1. TaTi3Si4 (Pmmm): PET-OMat-S (machine-learned potential) volume 15.0 Å³/atom